DFT results

Pca2_1 HfO2 (101) slab in vacuum (8 cation layers), c as the polar axis, O exchanged for F on the negative surface and F⁻ adsorbed on the positive surface, 3 of each per 1×2 cell of area 73 Å² by one-shot HSE06 on r²SCAN+rVV10 orbitals and geometries (remark: not checked against measurements; the k-mesh can miss a band edge) => ionisation energy EI on the P+ side 8.63 eV, E_vac − E_VBM at the negative polar surface 7.39 eV, EA (positive polar face) 3.77 eV, P− surface electron affinity 2.53 eV, calculated bandgap energy (counting any surface states) 4.8 eV
Pca2_1 Hf0.5Zr0.5O2 (001) slab in vacuum (8 cation layers), polar c axis, alternating Hf/Zr layers, bare surfaces named for the polarization before relaxation by one-shot HSE06 on r²SCAN+rVV10 orbitals and geometries (remark: not checked against measurements; the film left that phase as it relaxed, and what it became depends on the search; the k-mesh can miss a band edge) => ionisation energy EI on the P+ side 8.11 eV, E_vac − E_VBM at the negative polar surface 8.27 eV, EA (positive polar face) 2.66 eV, P− surface electron affinity 2.82 eV, calculated bandgap energy (counting any surface states) 5.5 eV
Pca2_1 ZrO2 (101) slab in vacuum (6 cation layers), c as the polar axis, 1×2 slab, 1 O²⁻ removed from the negative side and placed on the positive side in each 74 Å² cell by one-shot HSE06 on r²SCAN+rVV10 orbitals and geometries (remark: this method missed its lab check; the k-mesh can miss a band edge) => ionisation energy I from bulk Ev at the surface with positive bound charge 7.60 eV, ionization energy (IE) from the bulk VBM at the face with negative polarization charge 7.31 eV